DFT results

[DFT-PBEsol] AlN(10-10), with one NH2 on each top Al and one H on each top N, band of the bend of NH bonded to Al and Hf (mixed with the antisymmetric Al-N stretch of NH bonded to three Al; the lower in wavenumber of 2 such; one mode per cell) at the reacting site after the step N-H* + Hf(NEtMe)4 → N-Hf(NEtMe)3* + HNEtMe, 0.9 nm² cell (remark: the product may have lower forms): harmonic wavenumber = 670 cm-1
[ωB97M-V/SMD//B3LYP-D4] first-order saddle point for water cleavage of the W-O bond of WO2(OH)-OWO2OH (a cluster model of WO3) in the aqueous phase, 1 further explicit water, in pure water, hydrolysis; at this point: W-O breaks: W-O Wiberg bond order (bond to the leaving group) = 0.10, intrinsic atomic orbital charge on the central W = 2.13 e, intrinsic atomic orbital charge on the leaving O = -0.75 e
[r2SCAN ΔSCF on HSE06 geometries] amorphous HfO2/amorphous InGaZnO4 heterostructure, Zn atom (bonded to 4 O at 1.90 to 2.05 Å; 3.6 Å from the defect's centre; 1.2 Å into the amorphous HfO2 from the interface) at an O vacancy (charge 0; 2.4 Å into the amorphous InGaZnO4 from the interface) in a stack (remark: atoms' shifts narrowly missed their lab check; one small model of the interface; includes a wider rearrangement of the stack; atoms move off their sites): core-level Zn 2p binding-energy shift (relative to the same atom without the defect) = 0.12 eV
[HSE06 ΔSCF on r2SCAN geometries] amorphous InGaZnO_x (In/Ga/Zn molar ratio 2/1/1), In atom (with a share of the trapped electrons; neighbours O at 2.16, 2.24, 2.26 and 2.27 Å; nearest metal In at 2.87 Å; 1.71 Å from the defect) at an O vacancy with one H 2.6 Å away (charge -1; as H on metal; the missing O was bonded to 3 In; the metals nearest to the vacant site are In at 1.7 Å, In at 1.8 Å, In at 2.3 Å, In at 3.1 Å and Ga at 3.4 Å) (remark: not checked against measurements; a learned potential made the glass; it may ionize in a larger cell; metals trap two of the electrons, and in HSE06 such forms are almost never as stable as charge +1; without the cell's charged background, about 0.2 eV higher per unit of positive charge): core-level In 3d binding-energy shift (relative to its element's mean in the defect-free film) = -0.54 eV